First-principles data

single Cu adatom on Al(111) with Ge in a quarter of its top layer; transition-state theory on r²SCAN+rVV10 (remark: not checked against measurements; the adatom is metastable, as it's lower once it enters or rearranges the surface; the added element's arrangement is assumed; only a scale, as the barrier is under 3 kT); rate per path of exchange with a surface atom (250 °C) 2.2e+11 s⁻¹; rate per path of exchange with a surface atom (400 °C) 3.9e+11 s⁻¹
a single Al adatom on Cu(110) under 3% of biaxial tension; transition-state theory on RPBE with r²SCAN+rVV10's prefactor (remark: not checked against measurements; the adatom is metastable, as it's lower once it enters or rearranges the surface; the prefactor is assumed, and may be tenfold off); rate per path of exchange with a surface atom (25 °C) 1e+10 s⁻¹; rate per path of exchange with a surface atom (100 °C) 3.3e+10 s⁻¹; rate per path of exchange with a surface atom (250 °C) 1.2e+11 s⁻¹